Simulation summary

Formula & Symmetry & Method & C$_{abs}$/V of a small sphere in water (400–700 nm) [μm²/μm³] & C$_{abs}$/V of a small sphere in water (700–1350 nm) [μm²/μm³] \\
\hline
Zr$_{2}$Pt$_{4}$Al$_{3}$ & Cmce, No. 64 & DFT-r2SCAN & 15 & 4.5 \\
Cu$_{2}$AgGa$_{2}$ & Cmmm, No. 65 & DFT-r2SCAN & 14 & 3.3 \\
CaPd$_{5}$Sn$_{3}$ & Cmcm, No. 63 & DFT-r2SCAN & 24 & 5.0 \\
CaYIn & P63/mmc & DFT-r2SCAN & 21 & 4.2 \\
NbRhPt4 & Cmmm & DFT-r2SCAN & 8.1 & 3.3 \\
BaSr$_{2}$Zn$_{2}$Si$_{2}$ & R-3m, No. 166 & r²SCAN+rVV10 & 20 & 6.4 \\
La$_{4}$SnBi$_{2}$Se & P2/m, No. 10 & r²SCAN+rVV10 & 12 & 6.7 \\
Ca$_{2}$Ni$_{3}$GaAs$_{4}$ & P-4m2, No. 115 & DFT-r2SCAN & 17 & 7.8 \\
SrCu2P4 & Fddd & DFT-r2SCAN & 8.2 & 2.9 \\
Cu$_{6}$AmO$_{8}$Cl & Fm-3m, No. 225 & r²SCAN+U & 10 & 3.1 \\
CoPtGe2 & P21/m & DFT-r2SCAN & 11 & 3.3 \\
BaNiCuAs$_{2}$ & I-4m2, No. 119 & DFT-r2SCAN & 22 & 14 \\
Y$_{3}$Pd$_{8}$Ag & R3m, No. 160 & DFT-r2SCAN & 16 & 5.8 \\
BaAu$_{6}$Sn$_{4}$ & P-6, No. 174 & DFT-r2SCAN & 18 & 3.3 \\
BaPdIn & C2/m & DFT-r2SCAN & 30 & 5.7 \\
Rh$_{2}$CuZn$_{6}$ & C2/m, No. 12 & DFT-r2SCAN & 19 & 5.1 \\
Mg2PtAu4 & I4/mmm & DFT-r2SCAN & 18 & 3.4 \\
Ca$_{2}$ZnGa$_{2}$ & C2/m, No. 12 & DFT-r2SCAN & 21 & 6.1 \\
Nb3Rh3Pd2 & Immm & DFT-r2SCAN & 8.4 & 3.7 \\
Ta3NbC4 & Cmmm & DFT-r2SCAN & 27 & 3.9 \\
Ca$_{3}$Ir$_{2}$Cu$_{2}$Si$_{4}$ & Immm, No. 71 & DFT-r2SCAN & 22 & 5.9 \\
LaY$_{2}$Mg$_{3}$Pt$_{3}$ & Amm2, No. 38 & DFT-r2SCAN & 23 & 6.5 \\
PuPb$_{3}$ & Pm-3m, No. 221 & DFT-r2SCAN & 12 & 2.7 \\
CaRh$_{3}$C & Pm-3m, No. 221 & DFT-r2SCAN & 14 & 3.9 \\